DFT results

InGaZnO₄ with an amorphous structure, Ga atom (bonded to 4 O; 2.57 Å from the defect) at interstitial H (charge -1; as a hydroxyl; nearest metals Ga at 2.6 Å, Zn at 2.6 Å, Zn at 2.7 Å, In at 3.0 Å and Ga at 3.2 Å) | LAK on r2SCAN geometries (remark: such values missed their lab check; a learned potential made the glass; it may ionize in a larger cell; metals trap two of the electrons, and in HSE06 such forms are almost never as stable as charge +1; includes a lasting rearrangement of the glass) | ⁷¹Ga C_Q: -15.0 MHz
Ga₂O₃ with an amorphous structure, Ga atom (bonded to 5 O; 3.58 Å from the defect) at interstitial H (charge -1; as a hydroxyl; nearest metals Ga at 2.3 Å, Ga at 2.5 Å, Ga at 2.6 Å, Ga at 2.9 Å and Ga at 3.2 Å) | LAK on r2SCAN geometries (remark: such values missed their lab check; a learned potential made the glass; metals trap two of the electrons, and in HSE06 such forms are almost never as stable as charge +1; includes a lasting rearrangement of the glass) | ⁷¹Ga C_Q: -6.0 MHz